At the DFT (r2SCAN) level, Mg7(HPO4)4(PO4)2 in P-1 shows a bulk over shear modulus of 1.75, a longitudinal sound speed of 7.94 km/s, a transverse sound speed of 4.52 km/s, a mean sound speed of 5.03 km/s, a Debye temperature of 691 K and a minimum lattice thermal conductivity of 2.0 W/(m K).

According to DFT (r2SCAN), Ru3MoY2 in R-3m has a reflectance (450 nm) of 62 %, a reflectance (550 nm) of 63 %, a reflectance (633 nm) of 61 % and a reflectance (650 nm) of 61 %.

At the DFT (r2SCAN) level, SnZn5Ca6 in Immm shows a formation energy of -0.33 eV/atom.

According to r2SCAN+rVV10, Zr2Te3 in R-3 has a shear modulus of 38.0 GPa, a Young's modulus of 93.4 GPa, a Poisson ratio of 0.23, a density of 6.62 g/cm³, a hydrostatic bulk modulus of 57.6 GPa and a universal anisotropy index of 0.43.

According to r2SCAN+rVV10, C22H36CoN6O12 in P-1 has an electrons per atom (filled shells, N 2p) of 3.3, a band centre from the valence band top (filled shells, N 2p) of -5.74 eV, an electrons per atom (filled shells, H 1s) of 0.6, a band centre from the valence band top (filled shells, H 1s) of -6.25 eV, an electrons per atom (filled shells, Co 3d) of 7.2 and a band centre from the valence band top (filled shells, Co 3d) of -1.76 eV.

At the DFT (r2SCAN) level, MnWTa4 in P4/mmm shows a states at Fermi level with spin-orbit coupling of 0.62 per eV per atom and a cohesive energy with spin-orbit coupling of 6.88 eV/atom.

At the DFT (r2SCAN) level, Co8Sc in I4/mmm shows a net magnetic moment of 1.46 μB/atom.

According to DFT (r2SCAN), MgTe6O13 in R-3 has a bulk modulus of 47 GPa.

At the DFT (r2SCAN) level, Fe3Ca2B5 in C2 shows an elastic constant (C46) of 5.2 GPa.

At the DFT (r2SCAN) level, In5Ru2Zr4 in P2/m shows an elastic constant (C11) of 157 GPa, an elastic constant (C12) of 58.7 GPa, an elastic constant (C13) of 70.6 GPa, an elastic constant (C22) of 179 GPa, an elastic constant (C23) of 67.9 GPa and an elastic constant (C33) of 174 GPa.

According to r2SCAN shifted to the HSE06 gap, CuSO4 in C2/c has an onset of direct absorption at 1 per μm of 4.28 eV, a theoretical onset above band gap of 0.09 eV, an onset of direct absorption at 10 per μm of 4.33 eV, a direct absorption at 589 nm of 0.00 per μm and an efficiency of an ideal solar cell 0.5 μm thick by direct absorption of 0.0 %.

At the r2SCAN+rVV10 level, Ta3BaSe6 in P6_3/mcm shows a volume of 25.9 Å³/atom.